Calculated properties

Calculations on a two-dimensional (2D) nanosheet of HfSSe (No. 10) (1 layer) with HSE06@PBE yield an ionization potential of 6.2 eV.